{"formula": "(101) face of alpha-cristobalite SiO2 carrying 4.9 hydroxyls per square nanometre as single silanols", "case": "N atom (in C12H31MoN4; bonded to 2 C and Mo; N-C 1.45 to 1.46 Å, N-Mo 1.96 Å) of the adsorbed product of the step O-H* + Mo(NtBu)2(NMe2)2 → O-Mo(NtBu)(NHtBu)(NMe2)2*, at a coverage of 0.61/nm²", "xc": "r2SCAN ΔSCF on r2SCAN+rVV10 geometries", "remark": "its lab check passed, but had no case like this; the product may have lower forms", "core-level N 1s binding energy (from the vacuum level of the adsorbate-free surface, calibrated to one measured line) [eV]": 403.74}
{"formula": "amorphous phase of In-Ga-Zn-O with 3:2:1 cation stoichiometry", "case": "O atom (bonded to 2 In and 1 Ga; 2.98 Å from the defect) at interstitial H (charge -1; as a hydroxyl; nearest metals Ga at 2.4 Å, In at 2.8 Å, In at 2.9 Å, In at 3.1 Å and Ga at 3.1 Å)", "xc": "LAK on r2SCAN geometries", "remark": "such values missed their lab check; a learned potential made the glass; metals trap two of the electrons, and in HSE06 such forms are almost never as stable as charge +1; includes a lasting rearrangement of the glass", "quadrupole coupling C_Q of ¹⁷O [MHz]": 5.69}
{"formula": "InGaZnO4 with an amorphous structure", "case": "O atom (bonded to 2 In and 1 Zn; 3.86 Å from the defect) at interstitial H (charge -1; as a hydroxyl; nearest metals Zn at 2.5 Å, Zn at 2.6 Å, In at 2.6 Å, In at 2.8 Å and Ga at 2.9 Å)", "xc": "HSE06 on r2SCAN geometries", "remark": "such values missed their lab check; a learned potential made the glass; metals trap two of the electrons, and in HSE06 such forms are almost never as stable as charge +1; includes a lasting rearrangement of the glass; the sign means little, as η is near 1", "quadrupole coupling C_Q of ¹⁷O [MHz]": 5.09}
{"formula": "clean Mo(110)", "case": "MoOCl4 adsorbed on a full inhibitor layer of ethanol (bound by EtOH → C2H5O* + ½ H2; 5.9 per nm²), 1.54 nm² surface unit cell", "xc": "optB88-vdW//r2SCAN+rVV10", "remark": "not checked against measurements; the adsorbed precursor is ionized, so this holds only at about one per cell", "molecular adsorption energy (negative if bound) [eV]": -2.67}
{"formula": "baddeleyite-type hafnia", "case": "Si–F defect pair (Si_Hf–F_i), charge state -1", "xc": "r²SCAN", "Bader charge of O (mean over 3 atoms 2.0 Å from the defect's centre) [e]": -1.50, "Bader charge of O (one atom 2.6 Å from the defect's centre) [e]": -1.29, "Bader charge of O (mean over 3 atoms 2.7 Å from the defect's centre) [e]": -1.27, "Bader charge of Hf (mean over 2 atoms 3.4 Å from the defect's centre) [e]": 2.63, "Bader charge of Hf (mean over 2 atoms 3.5 Å from the defect's centre) [e]": 2.66, "Bader charge of Hf (one atom 3.7 Å from the defect's centre) [e]": 2.65}
{"formula": "reaction AlH2(hfac)* → AlH(hfac)* + H* on Al-terminated θ-CuAl2(001)", "case": "hfac: hexafluoroacetylacetonate", "xc": "r2SCAN+rVV10//rev-vdW-DF2", "remark": "this method puts whole depositions too far uphill", "reaction energy (each species adsorbed separately) [eV]": 0.11}
{"formula": "indium on the aluminum site near the interface of a-Al2O3 on a-InGaZn4O7", "case": "within a-InGaZn4O7, 0.2 Å beyond interface 1, first shell of 5 O", "xc": "r²SCAN", "remark": "one site in one model; shallow levels aren't counted", "stable charge across the gap of amorphous InGaZn4O7 [e]": 0.00}
{"formula": "adsorbate-free Si(001)-(2×1)", "case": "reaction C2H4(g) → C2H4* (addition to dangling bonds; one C atom bonds to each site) at the two atoms of one dimer (bare Si and bare Si), surface cell area 2.36 nm²", "xc": "RPBE//r2SCAN+rVV10", "remark": "r2SCAN+rVV10 missed its lab check on barriers", "activation barrier (from the adsorbed state) [eV]": 0.04, "transition-state energy (relative to the separated reactants) [eV]": -0.16, "reverse barrier [eV]": 1.42}
{"formula": "clean W(110)", "case": "F atom (bonded to Mo, and to 2 W of the surface) of intact adsorbed MoF6, at a coverage of 0.88/nm²", "xc": "r2SCAN on r2SCAN+rVV10 geometries", "remark": "partly dissociated, with a bond stretched by over 18%; at best metastable, as a reacted form is lower", "Bader charge of F (ground state) [e]": -0.75, "Bader charge of F (with the core hole, counting its charge) [e]": -0.09, "adsorbate's gain of Bader electrons with the core hole (which overstates the charge transfer)": 0.53}
{"formula": "SiF4/Ir(111) adsorption system", "xc": "r2SCAN+rVV10//rev-vdW-DF2", "remark": "the same calculation in rev-vdW-DF2 missed its lab check on binding energies", "harmonic free energy of adsorption at 10 Pa (200 °C) [eV]": 0.74, "harmonic free energy of adsorption at 10 Pa (300 °C) [eV]": 0.94, "harmonic free energy of adsorption at 10 Pa (400 °C) [eV]": 1.15}
{"formula": "wurtzite aluminum nitride", "sg": "P63mc", "case": "Cl-on-N substitution, charge +1, spin 1/2, about Cs symmetry, nucleus: Al with 4 N at 1.86 to 1.90 Å, 4.91 Å from the atom with the most spin, mean of 2 alike", "xc": "HSE06", "remark": "the isotropic part lacks core polarization", "principal ²⁷Al hyperfine value (smallest in size) [MHz]": 33.8, "principal ²⁷Al hyperfine value (middle in size) [MHz]": 33.9, "principal ²⁷Al hyperfine value (largest in size) [MHz]": 38.5}
{"formula": "gaseous AlH(tBu)", "case": "name: (tert-butyl)hydridoaluminium", "xc": "CCSD(T)//ωB97X-D3(BJ)", "adiabatic ionization energy [eV]": 6.40}
{"formula": "gaseous IrCl3(OH)", "case": "name: trichloro(hydroxo)iridium", "xc": "ωB97X-D3(BJ)", "shortest Ir-Cl distance (center to ligand) [Å]": 2.200, "longest Ir-Cl distance (center to ligand) [Å]": 2.237, "Ir-O distance [Å]": 1.885, "smallest Cl-Ir-Cl angle [degrees]": 91, "largest Cl-Ir-Cl angle [degrees]": 175, "smallest Cl-Ir-O angle [degrees]": 87}
{"formula": "C2H4(ads) on bare monoclinic-phase ZrO2(-111)", "case": "adsorbed as the whole molecule, 0.75 per square nanometre", "xc": "r2SCAN+rVV10", "deformation energy of the surface [eV]": 0.06, "deformation energy of the adsorbate [eV]": 0.01, "interaction energy of the deformed adsorbate and surface [eV]": -0.69, "nonlocal dispersion term of the adsorption energy [eV]": -0.21, "zero-point energy change on adsorption [eV]": 0.06, "highest harmonic wavenumber of the adsorbate [cm-1]": 3222}
{"formula": "Ru (ruthenium)", "sg": "P63/mmc", "case": "substitutional Ti solute on the Ru site at the core of a basal-slip ⟨a⟩ edge dislocation, b = 1/3⟨11-20⟩, line direction ⟨1-100⟩, slip plane (0001), one defect per 9.3 Å of dislocation line", "xc": "RPBE on PBEsol geometries", "remark": "the same calculation in r2SCAN missed its lab check in other metals", "binding energy to the dislocation (positive if they attract) [eV]": 1.09}
{"formula": "gaseous InCl(OH)2⁻", "case": "doublet, anion of: chlorodihydroxoindium", "xc": "ωB97X-D3(BJ)", "In-Cl distance [Å]": 2.481, "In-O distance (center to ligand) [Å]": 2.069, "smallest Cl-In-O angle [degrees]": 102, "largest Cl-In-O angle [degrees]": 111, "O-In-O angle [degrees]": 103}
{"formula": "originally adsorbate-free Ge(100) with buckled dimer rows in p(2×2) order, with 1.6 Cl nm⁻² added by adsorption", "case": "surface unit cell of 1.28 nm²", "xc": "r2SCAN+rVV10", "remark": "this method missed its lab check on level shifts", "highest occupied level of the slab's upper half (relative to vacuum) [eV]": -5.51, "lowest unoccupied level of the slab's upper half (relative to vacuum) [eV]": -5.01}
{"formula": "dissociation of gaseous WSCl4⁺ into WCl4 and S⁺", "xc": "ωB97M-V//ωB97X-D3(BJ)", "remark": "not checked against measurements", "dissociation energy at 0 K [eV]": 4.11}
{"formula": "beta-silicon nitride", "case": "Ge-on-N substitution, N site surrounded by 3 Si atoms averaging 1.73 Å away, m_tot(q = +1) = 0 μB, m_tot(q = 0) = 1 μB", "xc": "HSE06", "remark": "one charge is never the lowest (negative U); from an extrapolated curve; such barriers missed their lab check, and real ones can be far lower", "classical capture barrier from the configuration-coordinate curves (electron capture at charge +1) [eV]": 0.25}
{"formula": "(100)-cut slab of θ-Al2O3 (C2/m) with 6 cationic layers and vacuum on both sides", "case": "orientation referred to a 11.8 Å × 2.9 Å × 5.6 Å cell, 2×1 periodic cell, after adsorption of 1 NH3 per 33 Å² on each face", "xc": "r2SCAN+rVV10", "remark": "not checked against measurements", "surface energy (mean of both faces, relative to the crystal and free NH3 at 0 K) [J/m2]": 0.52, "energy relative to the bulk α (corundum, R-3c) phase and free NH3 at 0 K [meV per cation]": 165.2, "energy of the crystal that it was cut from relative to the bulk α (corundum, R-3c) phase [meV per cation]": 76.9, "energy change from the bare film (per NH3 taken up, negative if favorable) [eV]": -0.970}
{"formula": "a-SiBCN containing 8 at.% H (Si28B24N54C8H10 cell)", "case": "reaction B-N + H2O → B-OH + H-N of one molecule with one B-N bond, one B–N bond (1.45 Å, chosen for a low saddle-point energy), B under attack 3-fold coordinated by N, leaving N shared by 1 H and 2 B at 104° and 118° to the bond", "xc": "transition-state theory on r2SCAN+rVV10", "remark": "not checked against measurements; the glass is a bond-switching model; other bonds change too; this glass's gap and easiest reactions may be those of defects; may be several orders of magnitude too high; includes the molecule's move from another atom, where it may react more easily; the attacked bond doesn't fully break; no tunnelling or back reaction", "log10 of the rate constant in s⁻¹ (once the molecule is beside the bond, 25 °C)": 1.6}
{"formula": "Hf in place of Al at the 180° domain wall on (21-30) in wurtzite AlN", "case": "an IDB* with a kink every 2½ cells, whose step moves those kinks, at +2% biaxial strain across the polar axis, charge +1, one defect per 82 Å² of wall", "xc": "r2SCAN on r2SCAN+rVV10 geometries", "remark": "not checked against measurements; uncorrected for its images' field, which can attract the wall", "barrier for the wall to step through the defect (easier direction) [eV]": 0.595, "barrier for the wall to step through the defect (harder direction) [eV]": 0.601, "highest overall climb for the wall to pass the defect (easier direction) [eV]": 0.948, "highest overall climb for the wall to pass the defect (harder direction) [eV]": 0.954}
{"formula": "*HCO → *CO + *H on the Co/Si-terminated CoSi2(110) facet", "xc": "r2SCAN+rVV10//rev-vdW-DF2", "remark": "not checked against measurements", "reaction energy (each species adsorbed separately) [eV]": -0.57}
{"formula": "dissociation of adsorbed CH3CC into adsorbed CH2CC and adsorbed H on the Ru/Si-terminated (110) surface of CsCl-type RuSi", "xc": "r2SCAN+rVV10//rev-vdW-DF2", "remark": "not checked against measurements", "reaction energy (each species adsorbed separately) [eV]": 0.56}